First-principles data

1. BuOH adsorbed on bare TiN(100), coverage 0.86 per nm², intact: rev-vdW-DF2 (remark: the same calculation in r2SCAN+rVV10 missed its lab check) adsorption energy (negative if bound) -0.94 eV
2. bct In: DFT-HSE06 (remark: not checked against measurements) ρλ along the a axis at constant λ 7.45 ×10⁻¹⁶ Ω m², ρ₀λ product along c (constant mean free path approximation) 7.12 ×10⁻¹⁶ Ω m², direction-averaged ρ₀λ product (constant mean free path approximation) 7.34 ×10⁻¹⁶ Ω m²
3. gas-phase reaction PMe3 + HF → PMe2F + CH4: ωB97M(2)//PBE0-D3(BJ) (remark: not checked against measurements; the barrier from the reactants' complex may be much higher) enthalpy of activation at 298 K (one step, relative to separated reactants) 248.6 kJ/mol
4. BeO (P63mc), I2 stacking fault on (0001): PBEsol on r2SCAN geometries (remark: the same calculation in r2SCAN missed its lab check) fault energy per unit area 70.6 mJ/m²
5. bare (110) face of molybdenum, reaction [C4H10O3P]* + Mo(cht)(CO)3 → [C4H10O3P]Mo(cht)(CO)2* + CO (Mo(cht)(CO)3 = tricarbonyl(cycloheptatriene)molybdenum) at a full inhibitor layer of butylphosphonic acid (bound by BuPO3H2 → PC4H10O3* + ½ H2; 5.9 per nm²), less one molecule per cell,, 1.54 nm² cell: optB88-vdW//r2SCAN+rVV10 (remark: not checked against measurements; a structure isn't fully relaxed; from a constrained structure, not a true saddle; the reference layer relaxed to a lower form) transition-state energy relative to the separated reactants 4.16 eV, ΔE‡ (from the adsorbed state) 4.91 eV
6. cubic Ta (Im-3m, no. 229), free-standing (110) nanofilm (thickness 0.47 nm), 2 atomic layers: RPBE on rescaled r2SCAN geometries (remark: this method missed its lab check on elements' work functions) Φ 4.45 eV
7. monoclinic ZrO2 (P21/c), Re on Zr's site, net spin 0 μB at charge -3 and 1 μB at charge -4, in a metastable form at charge -3: DD-r2SCAN (remark: one charge is never the lowest (negative U); a lower electronic state was found; the host also self-traps holes; such values missed their lab check) vertical luminescence energy for valence-band hole capture, initial defect charge -4 3.49 eV, Franck-Condon photoionization energy for hole release from charge -3 5.50 eV
8. Fd-3m diamond doped to a level of 1.4×10²¹/cm³ by replacing 0.781% of its C with N, periodic array of neutral dopants, at the undoped r2SCAN lattice, site symmetry 3m, no spin-orbit coupling: HSE06 on r2SCAN geometries (remark: not checked against measurements) ΔEV on doping (host-core aligned) -0.010 eV, band-unfolding weight of the VBM state 97 %, N character of the VBM 2.0 %, valence-band-edge spin splitting ΔEv (minority − majority) 0.028 eV, CBM shift upon doping, with host-core alignment -0.066 eV, Bloch character retained by the conduction band edge 77 %